DFT results

At the PBEsol on HSE06 geometries level, a B antisite on the N site in BN (boron nitride) [F-43m] (charge -1, spin 1/2, about C3v symmetry, nucleus: B with 3 N at 1.55 Å and 1 B at 1.73 Å, 1.73 Å from the atom with the most spin) shows an isotropic ¹¹B hyperfine coupling a of 144 MHz, an axial ¹¹B hyperfine coupling b (A∥ = a + 2b) of 26.1 MHz, a quadrupole coupling eQVzz/h of ¹¹B of -0.13 MHz and a net spin on the atom (in its Voronoi cell) of 0.279 electrons.